First-principles data

α-magnesium hydride(100), slab thickness = 6.8 Å | r2SCAN+D3(BJ) | calculated lowest direct band-gap energy E_dir 4.065 eV
rhombohedral ordered AlP0.5As0.25Sb0.25(11-20) in R3m, no. 160, slab thickness = 8.1 Å | r²SCAN | calculated lowest direct band-gap energy E_dir 1.501 eV
orthorhombic titanium orthosilicate(010) in Cmmm, no. 65, slab thickness = 15.7 Å | HSE03 | calculated lowest direct band-gap energy E_dir 2.087 eV
rhombohedral BiAlO3 in R3c | PBE0 | calculated lowest direct band-gap energy E_dir 4.977 eV